Li2IrBr6 [#162] was studied in LAK (remark: doubtful: it includes the strain energy of another functional's geometry), where its formation energy equals -1.12 eV/atom. Within HSE, BaSr2Au3In9 [#42] (remark: doubtful: it includes the strain energy of another functional's geometry) is found to have a formation energy of -0.51 eV/atom. aluminum arsenate (AlAsO4) [#4] was studied in LDA (remark: doubtful: it includes the strain energy of another functional's geometry), where its formation energy equals -2.25 eV/atom. In the lab, AlAsO4 (P3121) shows a formation enthalpy of -1431.1 kJ/mol (298.15 K). Zr2Ag3PdSn2 [Pn-3m] was studied in SCAN (remark: doubtful: it includes the strain energy of another functional's geometry), where its formation energy equals -0.25 eV/atom. La3CuGeS7 [#173] was studied in LDA (remark: doubtful: it includes the strain energy of another functional's geometry), where its formation energy equals -1.70 eV/atom. Within SOGGA11, Hf3Zr5Au8In4 [Amm2] is found to have a formation energy of -0.64 eV/atom. Within vdW-DF3-opt1, Ca2Au3Zn6 [#189] (remark: doubtful: it includes the strain energy of another functional's geometry) is found to have a formation energy of -0.41 eV/atom. Sc3NiAl5 [#189] was studied in GGA-PBEsol, where its formation energy equals -0.57 eV/atom.